First-principles data

According to BEEF-vdW, GaKTe₂ in I4/mcm has a volume of 34.4 Å³ per atom.